CrPd2O6 in C2/m, No. 12, FM by r2SCAN+rVV10 -> volume 11.1 Å³/atom
CsRbHg4As2 in Pmm2, No. 25 by MACE-MPA-0 (machine-learned potential) (remark: without LO-TO splitting) -> top optical phonon 143 cm-1
VW3 in Immm, No. 71 by SevenNet-l3i5 (machine-learned potential) -> energy of formation -0.09 eV/atom
Tl2AgSb in Amm2 by r²SCAN -> volume 29.2 Å³/atom